With PBEsol, we obtain for Ru diffusion along the Σ7 (321)[-111] symmetric tilt grain boundary in fcc Ir (remark: the same calculation in r2SCAN missed its lab check; not relaxed in its magnetic state) an activation energy in the easiest direction minus the bulk's of -1.81 eV and an activation energy in the easiest direction minus the bulk's, plus the segregation energy of -1.84 eV.
Calculations on the recoil ejection of SiCl from the surface of β-Si3N4(0001) with 6.0 NH2 and 6.0 NH per nm², then modified (NH2 replaced by Cl: 0.7 per nm²) (outward-normal kick to SiCl (3× Si-N surface bonds, Si at −2.30 Å relative to the highest atom), 1.50 nm² cell area, 0 K, one trajectory, 37.37 eV recoil, fragment comprising the kicked atoms and ligands that remained bound to them, less any that dissociated) with r²SCAN molecular dynamics yield a kinetic energy of the departing fragment along the normal (at 39.71 fs) of 18.74 eV, a kinetic energy of the departing fragment along the normal (at 46.35 fs) of 17.13 eV, a kinetic energy of the departing fragment along the normal (at 54.13 fs) of 15.80 eV and a kinetic energy of the departing fragment along the normal (at 96.87 fs) of 1.54 eV.
Calculations on Sc on Al's site in zinc-blende AlP (space group F-43m) (in the growth that favours it most, with chemical potentials relative to the elements of -3.39 eV for Sc and -1.49 eV for Al) with r²SCAN with HSE06 band edges (remark: the defect may not keep this charge in a larger cell; not checked against measurements) yield a formation energy with Fermi level at valence band top (charge -1) of 4.42 eV.
With PBEsol + non-self-consistent spin-orbit coupling on rescaled r²SCAN geometries, we obtain for a free-standing 0.65 nm thick (11-20) film of hexagonal MoP (space group P6̄m2, No. 187) (thickness: 4 atomic layers, top-side adsorbate: ordered F at 5.6 atoms/nm², temperature: 300 K, transport direction: [11̄00]) (remark: not checked against measurements) a ballistic conductance per width (Fermi level shifted by -0.2 eV) of 2.39 G₀/nm, a ballistic conductance per width (Fermi level shifted by -0.1 eV) of 2.05 G₀/nm, a ballistic conductance per width (Fermi level shifted by +0.1 eV) of 0.984 G₀/nm and a ballistic conductance per width (Fermi level shifted by +0.2 eV) of 2.31 G₀/nm.
With DD-r²SCAN, we obtain for the Fe_Ti defect in anatase (TiO₂) (N↑ − N↓ equivalent to 3 μB at q = +1 and 4 μB at q = 0) (remark: the same atoms are lower as another defect; the host itself traps this carrier about as well) a transition level above valence band (+1/0) of 1.05 eV and a transition level below conduction band (+1/0) of 2.92 eV.
Calculations on an In atom (bonded to 5 O; 3.69 Å from the defect) at interstitial H (charge -1; as a hydroxyl; nearest metals In at 2.5 Å, In at 2.6 Å, In at 2.8 Å, In at 2.9 Å and In at 3.3 Å) in a-InZnO (In:Zn = 1:2) with r²SCAN (remark: not checked against measurements; a learned potential made the glass; metals trap two of the electrons, and in HSE06 such forms are almost never as stable as charge +1; includes a lasting rearrangement of the glass; without the cell's charged background, about 0.2 eV higher per unit of positive charge; with the core hole its sign may differ) yield an initial-state In 1s binding-energy shift (relative to its element's mean in the defect-free film) of -0.08 eV and an initial-state In 1s binding-energy shift (relative to the same atom without the defect) of 0.04 eV.
Calculations on an O atom (bonded to 1 In, 1 Ga and 2 Zn; 2.36 Å from the defect) at an O vacancy holding one H (charge -1; as H on metal; the missing O was bonded to 1 In, 1 Ga and 1 Zn; nearest metals Ga at 1.6 Å, Zn at 1.7 Å, In at 2.5 Å, Zn at 3.2 Å and Ga at 3.2 Å) in In-Ga-Zn oxide (amorphous, 1:2:1 metal atomic ratio) with HSE06 on r²SCAN geometries (remark: such values missed their lab check; a learned potential made the glass; metals trap two of the electrons, and in HSE06 such forms are almost never as stable as charge +1; the sign means little, as η is near 1) yield a quadrupole coupling C_Q of ¹⁷O of -1.85 MHz.
With optB86b-vdW on r²SCAN geometries, we obtain for vacancy-mediated chromium diffusion in cubic RhAl (space group Pm3̄m, No. 221) (substitutional on the Al site, paired with V_Al) (remark: not checked against measurements; activation energies built on it missed their lab check) a migration barrier (in all three dimensions) of 2.83 eV and a top of the highest hop in which the guest moves (above the lowest guest-vacancy pair) of 2.83 eV.
With r²SCAN, we obtain for an O atom (bonded to 3 In; 2.60 Å from the defect) at interstitial H (charge -1; as a hydroxyl; nearest metals Ga at 2.3 Å, Zn at 2.5 Å, Zn at 2.8 Å, Ga at 2.9 Å and In at 2.9 Å) in In-Ga-Zn oxide (amorphous, 2:3:1 metal atomic ratio) (remark: not checked against measurements; a learned potential made the glass; it may ionize in a larger cell; metals trap two of the electrons, and in HSE06 such forms are almost never as stable as charge +1; without the cell's charged background, about 0.2 eV higher per unit of positive charge; with the core hole its sign may differ) an initial-state O 1s binding-energy shift (relative to its element's mean in the defect-free film) of -0.77 eV and an initial-state O 1s binding-energy shift (relative to the same atom without the defect) of -0.05 eV.
With HSE06, we obtain for the Bi_Zn defect in tetragonal ordered Mg₀.₅Zn₀.₅Se (space group P4̄m2, No. 115) (alloy with an ordered atomic arrangement) (remark: a further charge may be stable) a lowest stable charge of -1 e.
With PBEsol ΔSCF on r²SCAN geometries, we obtain for the (Sb_Ge–As_Ge) defect complex in diamond-cubic Ge (space group Fd3̄m, No. 227) (at the measured lattice, charge 0, atom: As with 5 Ge at 2.43 to 3.14 Å, part of the defect) (remark: such values missed their lab check; one k-point can split like atoms by about 0.3 eV; less sure, as charge may have moved towards the hole) a core-level As 3d binding-energy shift (relative to As on Ge's site at charge +1) of -1.09 eV.
With r²SCAN+rVV10, we obtain for the band of the antisymmetric Hf-O stretch of O bonded to Hf and Zr (mixed with the Zr-O stretch of O bonded to Hf and Zr; antisymmetric Zr-O stretch of O bonded to Hf and three Zr; 2 modes per cell) at the reacting site after the step O-H* + O-HfCl3* → (O)2HfCl2* + HCl (earlier: HfCl4 binds at O-H and loses Cl as HCl) on hydroxylated (1̄11) face of monoclinic-phase ZrO₂ with bridge-bonded OH at an areal density of 4.5 nm⁻² (lateral cell size 1.3 nm²) (remark: the product may have lower forms; less sure, as it couples to atoms that were held) a share of the named motion in the band of 44 %.
Calculations on a bilayer of ZrSSe (Se-Zr-S from the bottom) on SnSe2 sliding from AbC AcB to AbC BaC stacking (sites lettered from the bottom, anions in capitals, strained to a common lattice) with LDA (remark: not checked against measurements) yield a lattice constant of 3.713 Å, a change in the electrostatic potential step (vacuum above minus below) of -189.7 mV, a switchable 2D polarization (half the magnitude of the change in the vertical dipole per area) of 0.840 pC/m, a sliding barrier (out of AbC BaC stacking) of 24.97 meV per unit cell, a sliding barrier per area (out of AbC BaC stacking) of 2.092 meV/Å² and a sliding barrier (out of AbC AcB stacking) of 6.47 meV per unit cell.
With ωB97M-V//ωB97X-D3(BJ), we obtain for a ligand-exchange intermediate for CoCl₂(g) + AlH(CH₃)₂(g) → CoHCl(g) + Al(CH₃)₂Cl(g) (quartet, with both the old and the new bonds) (remark: not checked against measurements) an enthalpy at 298 K relative to the separated reactants of -149.5 kJ/mol.
With r²SCAN+rVV10, we obtain for the reaction (O)2ZrCl2* + H2O → (O)2ZrCl(OH)* + HCl (co-reactant's ligand exchange; following O-H* + ZrCl4 → O-ZrCl3* + HCl and then O-H* + O-ZrCl3* → (O)2ZrCl2* + HCl; the grafted Zr is bonded to two O and one OH of the surface) on amorphous SiO2 with 4.1 OH per nm² (1.45 nm² cell) (remark: includes a rearrangement of the surface; one patch of a glass that a learned potential made) a zero-point correction to the adsorption energy before reaction of 0.09 eV.
Calculations on an In atom (with a share of the trapped electrons; neighbours O at 2.03, 2.11 and 2.27 Å; nearest metal In at 2.73 Å; 4.74 Å from the defect) at interstitial H (charge -1; as a hydroxyl; nearest metals Ga at 2.4 Å, Ga at 2.6 Å, Ga at 2.6 Å, In at 2.7 Å and In at 3.4 Å) in a-InGaO (In:Ga = 1:1) with r²SCAN (remark: such values missed their lab check, which had only other elements; a learned potential made the glass; metals trap two of the electrons, and in HSE06 such forms are almost never as stable as charge +1) yield a quadrupole coupling C_Q of ¹¹⁵In of 327 MHz and a field-gradient asymmetry η of 0.62.
With PBEsol on HSE06 geometries, we obtain for the (Si_La–N_O) defect complex in hexagonal La₂O₃ (charge +3, spin 1/2, on the O site with 4 La at a mean 2.39 Å, about C1 symmetry, nucleus: La with 7 O at 2.30 to 2.86 Å, 3.63 Å from the atom with the most spin) a net spin on the atom (in its Voronoi cell) of 0.006 electrons.
With r²SCAN on r²SCAN+rVV10 geometries, we obtain for a surface Si atom (bonded to Si and 2 Ge, and to Cl of the adsorbate; 0.6 Å below the adsorbate-free surface's top heavy atom) beside intact adsorbed AlMe2Cl on bare Si0.5Ge0.5(100), with buckled dimers (p(2×2)) (coverage 0.82 per nm²) (remark: one random arrangement of the alloy; at best metastable, as a reacted form is lower) a Bader charge of Si (ground state) of 0.44 e and a Bader charge of Si (with the core hole, counting its charge) of -0.32 e.
With G0W0@ωB97X-D3(BJ)//ωB97X-D3(BJ), we obtain for gaseous CuI2 (name: copper diiodide) (remark: not checked against measurements) a binding energy of occupied level 13 (counted from the highest, with levels of like energy grouped) of 12.7 eV, a binding energy of occupied level 14 (counted from the highest, with levels of like energy grouped) of 13.0 eV, a binding energy of occupied level 15 (counted from the highest, with levels of like energy grouped) of 13.2 eV, a binding energy of occupied level 16 (counted from the highest, with levels of like energy grouped) of 21.0 eV and a binding energy of occupied level 17 (counted from the highest, with levels of like energy grouped) of 21.2 eV.
With optB88-vdW//rev-vdW-DF2, we obtain for CCHCHC on Al/Ru-terminated RuAl(110) (remark: the same calculation in rev-vdW-DF2 missed its lab check) a formation energy (against CH4(g) and H2(g)) of 4.29 eV.
With ωB97X-D3(BJ), we obtain for gaseous RhH(C2H4)(GeH3)Cp a dipole moment of 2.63 D.
With r²SCAN+rVV10, we obtain for the band of the rock of CH3 bonded to Si (the highest in wavenumber of 3 such; 3 modes per cell) at the reacting site after the step N-H* + SiMe3(NMe2) → N-SiMe3* + HNMe2 on (101̄0) face of GaN whose topmost Ga atoms each carry one NH₂ and whose topmost N atoms each carry one H (lateral cell size 1.0 nm²) (remark: the product may have lower forms) a share of the named motion in the band of 73 %.
Calculations on the (Si_Al–Ge_Al) defect complex in alpha-Al₂O₃ (space group R3̄c, No. 167) (charge +1, spin 1/2, about C1 symmetry, nucleus: Ge with 5 O at 1.87 to 2.14 Å, part of the defect and with the most spin) with r²SCAN on HSE06 geometries (remark: this charge is never the stable one) yield a quadrupole coupling eQVzz/h of ⁷³Ge of -17.2 MHz and a net spin on the atom (in its Voronoi cell) of 0.399 electrons.
With DD-r²SCAN, we obtain for the Cu_Ga defect in cubic GaP (N↑ − N↓ equivalent to 2 μB at q = 0 and 1 μB at q = -1) (remark: from an extrapolated curve; such barriers missed their lab check, and real ones can be far lower) a classical capture barrier from the configuration-coordinate curves (hole capture at charge -1) of 0.29 eV.
With harmonic transition-state theory on optB88-vdW//rev-vdW-DF2, we obtain for SiH₂Cl₂* scission to SiHCl₂* + H* on Si-terminated IrSi (011) (axis convention b < a < c) precovered by 19.1 Ir nm⁻² (simulation cell of 1.57 nm² in the surface plane) (remark: the same calculation in rev-vdW-DF2 missed its lab check on clean surfaces' barriers; the surface itself rearranges; it may split as it lands; the saddle is mainly another motion than the bond's breaking) a log10 of the forward rate constant in s⁻¹ (200 °C) of 11.4, a log10 of the forward rate constant in s⁻¹ (300 °C) of 11.5 and a log10 of the forward rate constant in s⁻¹ (400 °C) of 11.6.
With r²SCAN+rVV10, we obtain for an isolated GaN(101̄0) slab of 6 cation planes built from the P6_3mc wurtzite phase (p(2×1), clean surfaces, 1 In on Ga sites per 33 Å², dopants in the central layers) (remark: not checked against measurements) a mean change on doping in the bond vectors of cation layer 1 (counted from the surface, mean of both faces) of 0.02 Å, a mean change on doping in the bond vectors of cation layer 2 (counted from the surface, mean of both faces) of 0.03 Å and a mean change on doping in the bond vectors of cation layer 3 (counted from the surface, mean of both faces) of 0.07 Å.
Calculations on a CuInP₂S₆-type CuBiP₂Se₆ monolayer (with no polar displacement, on the polar form's lattice) with LDA (remark: not checked against measurements) yield an energy relative to the polar form of 48.41 meV per 10-atom cell.
Calculations on O trapped at a vacancy of B in hexagonal TaB₂ (space group P6/mmm, No. 191) with r²SCAN (remark: not checked against measurements; the real crystal is probably full of vacancies, unlike this ideal one) yield a log10 of the vacancies per host atom needed to trap half of the O (100 °C) of -8.2, a log10 of the vacancies per host atom needed to trap half of the O (400 °C) of -4.9 and a log10 of the vacancies per host atom needed to trap half of the O (800 °C) of -3.4.
Calculations on AlCl₂ adsorbed on the P-precovered (5.5 nm⁻²), Al/Co-terminated CoAl(110) surface (simulation cell of 0.91 nm² in the surface plane) with rev-vdW-DF2 (remark: the program warned about an electronic state) yield a net Bader charge on the adsorbate of 0.48 e, a work function change on adsorption of 0.36 eV and a highest harmonic wavenumber of the adsorbate of 499 cm-1.
Calculations on single Ga atom on free-standing monolayer 1H-WSe₂ with a V_WSe3 vacancy complex (one W and three neighbouring Se, cut from the upper face) (adsorption geometry, approach from the underside) with r²SCAN+rVV10 (remark: this method missed its lab check) yield a height above the sheet's mid-plane of -2.69 Å.
With HSE06, we obtain for the Pt_Sn defect in rutile SnO₂ (charge +1, spin 1/2, about D2h symmetry, nucleus: Sn with 6 O at 2.06 to 2.07 Å, 4.77 Å from the atom with the most spin, mean of 4 alike) (remark: the isotropic part lacks core polarization) a principal ¹¹⁹Sn hyperfine value (smallest in size) of 1.69 MHz, a principal ¹¹⁹Sn hyperfine value (middle in size) of 2.56 MHz and a principal ¹¹⁹Sn hyperfine value (largest in size) of 2.67 MHz.
Calculations on the Nᵢ defect in cubic ordered Ga₀.₇₅Al₀.₂₅P (space group P4̄3m, No. 215) (alloy with an ordered atomic arrangement) with r²SCAN with HSE06 band edges (remark: a lower state may be missing) yield a zero phonon line (hole capture at charge -1) of 1.27 eV, a relaxation energy (hole capture at charge -1) of 0.44 eV, a mean phonon energy (hole capture at charge -1) of 49 meV, a lower bound on the Huang Rhys factor (hole capture at charge -1) of 9.0, a classical barrier to nonradiative capture (hole capture at charge -1) of 0.39 eV and an emission width at 300 K (hole capture at charge -1) of 0.40 eV.